Calculated properties

Ba2GeO4 (space group I4/mmm), +2% uniaxial strain along [001] / DFT (LDA) / atomic volume 14 A^3/atom
PbInIr$_{2}$ (space group #123) / AM05 / electronic DOS in a window of about ±0.2 eV centered on the Fermi energy 0.365 states/eV per atom / average Fermi velocity 7.056 10⁵ m/s
Ir$_{7}$Ni (space group #225) / DFT-PBEsol / lowest zone-center optical phonon frequency (negative if imaginary) 93.18 cm-1
BeCsBrCl$_{2}$ (space group #9) / DFT (LDA) / computed smallest valence-to-conduction band gap at the same k-point 4.799 eV